Simulation summary

## AlAs3Ga2 (space group F222, No. 22)
HSE results
density of states within about 0.4 eV of the Fermi energy: 0.278 states/eV per atom

## La6AsP2Sb3 (space group C2/m)
HISS results
density of states within about 0.4 eV of the Fermi energy: 0.075 states/eV per atom
mixing energy relative to La2AsSb and La2PSb in the R-3m structure: 1.090 meV atom⁻¹

## Al6MoTi4W (space group C2/m, No. 12), +1.6% uniaxial strain along [010]
SCAN+rVV10 results
density of states within about 0.4 eV of the Fermi energy: 0.571 states/eV per atom

## Si9Sn7 (space group R3m, No. 160)
LDA results
density of states within about 0.4 eV of the Fermi energy: 0.157 states/eV per atom